DFT results

We ran hybrid DFT (HSE06) on Ca2FO3Sc (space group P4/nmm) and found that its ρ is 3.281 g/cm3, its mean nearest-neighbour distance is 2.099 Å, its lattice parameter along the a axis is 4.007 Å, its lattice constant c is 12.11 Å and its mean first-shell distance at the Ca site is 2.336 Å.

We ran HSE06+D3(BJ) on HI2Lu (space group P6_3/mmc) (in the LaHI2 lattice) and found that its calculated band gap is 3.49 eV.

When Hf2KLaO6 (space group Amm2) is calculated with DFT (PBEsol), the lattice parameter along the a axis is 8.221 Å, the length of lattice vector b is 5.746 Å, the lattice constant c is 5.772 Å, the ρ is 7.686 g/cm3 and the mean nearest-neighbour distance is 2.177 Å.

We ran PET-OMat-S (machine-learned potential) on Co2Si2U (space group P4/nmm) and found that its frequency of the lowest Γ-point optical mode (negative values denote imaginary frequencies) is 61.15 cm^-1.

When bismuth trisulfide (space group R-3c) is calculated with DFT (r2SCAN), the B_0 is 50 GPa. Experimentally, Bi2S3 (Pnma) has a bulk modulus of 36.6 GPa.

We ran DFT (r2SCAN) on Br2I2K2Te (space group Amm2) and found that its mean atomic volume is 40.9 Å^3/atom.

When ordered Sc4Pt2CuZn0.5Cd0.5 (space group P2/m) (-1.6% biaxial strain parallel to (001)) is calculated with DFT (PBEsol), the mean atomic volume is 17.3 Å^3/atom.

We ran DFT (r2SCAN) on titanium(III) nitride (space group P-6m2) and found that its elastic modulus C12 is 166.8 GPa, its elastic modulus C13 is 67.40 GPa, its elastic modulus C33 is 715.4 GPa, its elastic modulus C44 is 120.5 GPa, its largest atomic spin magnetic moment is 0.623 Bohr magnetons and its Voigt-Reuss-Hill Poisson ratio ν_VRH is 0.232. In experiments on TiN (cubic, Fm-3m), the Poisson's ratio is 0.19.

When AsNiTa2 (space group P2_1/m) is calculated with PBEsol+DMFT, the highest long-lived on-site d-electron moment in the paramagnetic (PM) phase is 0.057 Bohr magnetons, the highest instantaneous on-site magnetic moment of the d electrons is 1.029 Bohr magnetons and the quasiparticle mass renormalization is 1.093.

We ran BLYP on CGa2Mn6 (space group Fm-3m) and found that its total magnetic moment per atom is 1.26 μ_B/atom.

We ran hybrid DFT (HSE06) on ordered MgS0.25Se0.5Te0.25 (space group Fmm2) and found that its calculated band gap is 3.38 eV.

When Hf6NiAs2 (space group P-62m) is calculated with DFT-LDA, the density of states N(E) averaged over approximately E_F ± 0.2 eV is 0.664 states/eV per atom.